Calculated properties

crystal; case; theory; remark; transition level (0/2-) below E_c [eV]
interstitial O in amorphous InGaZnO4; at a site where it rests at charge 0 as a peroxide ion, with O bonded to Ga at 2.00 Å, Zn at 2.28 Å, and O bonded to Ga at 1.93 Å, Zn at 2.14 Å, In at 2.43 Å; r2SCAN; "a learned potential made the glass; not checked against measurements, and a related check on crystals missed; the RPA puts such levels lower in energy; one site in one model"; 0.89